Computed values

Compound, Symmetry, Theory, Remark, Formation energy [eV per atom]
Zr2TeSe6, C2/m, HSE06, doubtful: it includes the strain energy of another functional's geometry, -1.00
barium tritelluride, Cmcm, r²SCAN, -, -0.99
Ti3Ir2Ge3, P-62m, optB88-vdW, doubtful: it includes the strain energy of another functional's geometry, -0.55
Ga₄N₂PSb, Cm, SevenNet-l3i5 (machine-learned potential), -, -0.03
SnB₂TiO₆, R3̄, rev-vdW-DF2, doubtful: it includes the strain energy of another functional's geometry, -2.52
AlIn₂Se₂S₂, C2/m, HSE06, -, -0.64
Al₂S₂Te, I4₁md, r²SCAN, -, -1.05
Sn₄GeTe₅, I4, PET-OMat-S (machine-learned potential), -, -0.25
In₆Al₂O, Fm3̄m, r²SCAN, -, -0.02
HfZr₂S₆, C2/m, LDA, doubtful: it includes the strain energy of another functional's geometry, -1.69
Pd₃Zn₂Al, Cmmm, GGA-PBEsol, -, -0.68
Sc4InSnC2, P-6m2, r2SCAN+SOC, -, -0.78
Ta₂NbN₃, Ima2, HSE06, doubtful: it includes the strain energy of another functional's geometry, -1.30
Nb2CSb MAX phase, P63/mmc, r²SCAN, -, -0.51
MoRhCu₂, P4/mmm, SCAN, -, 0.26
A15 V₃Pd, Pm3̄n, LDA, -, -0.16